{"compound": "gaseous Ru(CO)4(thf)⁺", "system": "doublet, cation of: tetracarbonyl(tetrahydrofuran)ruthenium", "method": "ωB97X-D3(BJ)", "maximum net Hirshfeld spin population (α − β) on one metal-bound CO": 0.08, "Hirshfeld spin population on the tetrahydrofuran ligand": 0.03}